{"formula": "clean copper (111) surface", "case": "reaction Hf(NMe2)4 → Hf(NMe2)3* + NMe2* (Hf(NMe2)4 = tetrakis(dimethylamido)hafnium) at a full inhibitor layer of methanesulfonic acid (bound by MeSO3H → CH3SO3* + ½ H2; 5.4 per nm²), 1.48 nm² cell, gas at 10 Pa", "xc": "transition-state theory on r2SCAN+rVV10", "remark": "not checked against measurements; a lower path may exist; the inhibitors move aside, over an unknown barrier; the reference layer relaxed to a lower form; with estimated vibrations", "log10(A / s⁻¹) for the reaction from the adsorbed state at 250 °C": 9.9, "base-10 logarithm of the unimolecular rate constant from the adsorbed state in s⁻¹ at 250 °C": -4.1}
{"formula": "BaSi", "sg": "Cmcm", "case": "r2SCAN structure, axes c < a < b", "xc": "GGA-PBEsol", "ballistic-limit conductance per cross-sectional area, current crossing the (111) plane [×10¹⁵ S/m²]": 0.166}